Crystal, Symmetry, System, Theory, Remark, Result, lab value
gaseous In(NH3), -, name: ammineindium, CCSD(T)//ωB97X-D3(BJ), not checked against measurements, vertical ionization energy 4.89 eV; adiabatic ionization energy 4.91 eV; adiabatic electron affinity (the anion is in loosely held pieces) 0.19 eV; anion vertical detachment energy (the anion is in loosely held pieces) 0.46 eV, -
gas-phase dissociative ionization e⁻ + SiH3CH2SiH2Me → CH3SiH2CH2SiH2⁺ (rearranged) + H + 2 e⁻, -, "parent molecule: 1,3-disilabutane", B2GP-PLYP-D3(BJ)//ωB97X-D3(BJ), not checked against measurements, thermochemical threshold energy at 0 K 10.08 eV, -
polar Pca2₁ HfO₂ containing Y on 6.25% of cation sites together with compensating O-site vacancies on 1.56% of O sites, -, "(111) thin film under -1% biaxial strain, one quasirandom Hf₃₀Y₂O₆₃ supercell", r²SCAN+rVV10, -, density 10.244 g/cm³; effective polar phonon frequency 313 cm-1, -
"bare copper(111) versus amorphous SiO₂, OH coverage 4.1 nm⁻²", -, "initial uptake of tetrakis(dimethylamido)hafnium after the inhibitor butylphosphonic acid (100 Pa; a full layer wherever it stays), P_prec = 10 Pa", transition-state theory on r²SCAN+rVV10 (no better than guessing on published processes), "this method missed its lab check on sticking probabilities; first steps on ideal surfaces, not a film's selectivity; one patch of a glass that a learned potential made; the slab has a lower form; this approach missed its lab check on selectivity; uptake on Cu(111) may be too low; uptake on SiO2 is rough", log10 of the uptake rate on Cu(111) over that on SiO2 (150 °C) -33.4; log10 of the uptake rate on Cu(111) over that on SiO2 (250 °C) -27.1; log10 of the uptake rate on Cu(111) over that on SiO2 (350 °C) -22.8, -
gas-phase dissociative electron attachment e⁻ + SnMeI → SnI + CH3⁻, -, -, r²SCAN-D4//ωB97X-D3(BJ), not checked against measurements, thermochemical threshold energy at 0 K 2.22 eV, -
"thermal ALD of RuSi on Ru/Si-terminated CsCl-type RuSi(110) from RuCp2, then SiCl4, then H2", -, "doses: 10 Pa for 2 s then 100 Pa for 10 s then 100 Pa for 10 s, with 5 s purges", a mean-field microkinetic model on RPBE//rev-vdW-DF2 (worse than guessing on published processes), "this model missed its lab check; growth from the precursor alone may be false; the model has no sink for the precursor's carbon, so any that stays limits growth; no growth of RuSi; that may be false, as this functional puts deposition too far uphill", net Ru growth per cycle (100 °C) 0.00 atoms/nm²; net Si growth per cycle (100 °C) 0.00 atoms/nm²; net Ru growth per cycle (200 °C) 0.00 atoms/nm²; net Si growth per cycle (200 °C) 0.00 atoms/nm²; net Ru growth per cycle (300 °C) 0.00 atoms/nm²; net Si growth per cycle (300 °C) 0.00 atoms/nm², -
quartz (silica), #154, "Sn_Si–Hᵢ center, charge -1, atom: O with 1 H at 0.99 Å and 1 Si at 1.58 Å, 1.0 Å from the defect", DFT-r2SCAN, -, Bader charge of O (ground state) -1.52 e; change in the Bader charge of O (from the perfect crystal) 0.10 e, -
the reactant complex of the gas-phase protolysis TaF5 + HCl → TaClF4 + HF, -, singlet, ωB97X-D3(BJ), -, H-F distance (bond that the reaction forms) 2.49 Å; H-F Mayer bond order (bond that the reaction forms) 0.00, -
MgO, Fm-3m, Sn on Mg's site, r²SCAN with HSE06 band edges, such peaks were too low in GaN, emission peak if radiative (hole capture at charge 0) 3.15 eV, -
"Si₀.₅Ge₀.₅(100)-(2×1), each dimer atom carrying one H, after 3.3 HCl per nm² have adsorbed", -, surface area of 1.23 nm² per cell, r²SCAN+rVV10, "a rebuilt layer, which a real surface needn't reach; one random arrangement of the alloy", mean Bader charge (added Cl bonded to 1 Si) -0.77 e; mean Cl-Si bond length (added Cl bonded to 1 Si) 2.052 Å, -
Si (silicon), -, "Hᵢ defect, μ_tot(q = +1) = 0 μB, μ_tot(q = 0) = 1 μB", DD-r²SCAN, one charge is never the lowest (negative U), transition level above valence band (+1/0) 0.87 eV; transition level below conduction band (+1/0) 0.27 eV, "Si (Fd-3m): defect level below the conduction band 0.16 eV (for H, donor level, interstitial hydrogen), defect level below the conduction band 0.18 eV (single crystal, for H, donor, bond-centred interstitial H, approximate, DLTS and muon spin rotation)"
insertion reaction SiHCl₃ + SiH₂ → SiH₂ClSiHCl₂ in the gas phase, -, -, PW6B95-D3(BJ)//ωB97X-D3(BJ), -, reaction enthalpy at 298 K -222.9 kJ/mol, -